F-terminated Si(100)-(2×1) (one F per dimer atom), recoil ejection of SiF from the surface, single 8.553 eV recoil event, entire SiF fragment knocked perpendicularly away from the surface, initially held by 3 Si–Si bonds with its Si atom 1.51 Å lower than the highest atom, lateral cell area 1.18 nm², 0 K / r2SCAN molecular dynamics / greatest force pulling the SiF back 4.66 eV/Å / rise of the SiF at the greatest force 1.11 Å / angle of its flight from the normal (as the SiF comes clear) 23 degrees / kinetic energy of its lateral motion (as the SiF comes clear) 0.16 eV / kinetic energy of its rotation and vibration (as the SiF comes clear) 0.16 eV / kinetic energy of the slab (as the SiF comes clear) 0.79 eV
β-Si3N4(0001) with 6.0 F and 6.0 NH per nm², recoil ejection of SiF from the surface, kick 25° from the outward normal at a random open azimuth to the group SiF as a whole, which has 3 Si-N bonds to the surface and whose Si lies 1.28 Å below the highest atom, 1.50 nm² cell at 0 K, one trajectory after a recoil of 21.89 eV / r2SCAN molecular dynamics / greatest force pulling the SiF back 8.12 eV/Å / rise of the SiF at the greatest force 1.07 Å / angle of its flight from the normal (as the SiF comes clear) 68 degrees / kinetic energy of its lateral motion (as the SiF comes clear) 2.60 eV / kinetic energy of its rotation and vibration (as the SiF comes clear) 0.38 eV / kinetic energy of the slab (as the SiF comes clear) 3.24 eV